Computed values

SnNiPdZr (110) (#216), 6.8 Å thin film
functional: HSE06
remark: doubtful: it includes the strain energy of another functional's geometry
surface energy: 1.55 J/m2

GeSbTe3 (#160), two-dimensional crystal, number of layers: 1
functional: PET-MAD-S 1.6 (machine-learned potential)
remark: doubtful: it includes the strain energy of another functional's geometry
formation energy: -0.05 eV/atom

VTaRu2O8 (#44)
functional: MACE-MPA-0 (machine-learned potential)
bulk modulus: 218 GPa

TiSi2-type Al2Ru, substitutional strontium impurity at the ruthenium site (Sr_Ru), 1 of 8 replaced
functional: HSE06
theoretical gap between filled and empty levels: 0.000 eV
largest spin moment on one atom: 0.001 μB